First-principles data

PbCdS2 (space group P3m1, #156)
functional: r2SCAN meta-GGA
formation energy: -0.59 eV per atom

Y3Sc4InN8 (space group Pm, #6)
functional: PET-OMat-S (machine-learned potential)
formation energy: -1.57 eV per atom

NiMnV2O7 (space group C2, #5)
functional: DFT-LDA
formation energy: -2.28 eV per atom

NbTi3O8 (space group C222, #21)
functional: SevenNet-0 (machine-learned potential)
formation energy: -2.94 eV per atom

HfSi2N4 (space group Cc, #9)
functional: PET-OMAD-S (machine-learned potential)
formation energy: -1.27 eV per atom

TiTaRuAl (space group P4mm, #99)
functional: GGA-PBEsol
remark: doubtful: it includes the strain energy of another functional's geometry
formation energy: -0.31 eV per atom

Sc2AlN3 (space group Immm)
functional: GGA-PBEsol
formation energy: -1.78 eV per atom

EuAu5 (space group P6/mmm, #191)
functional: GGA-PBEsol
formation energy: -0.44 eV per atom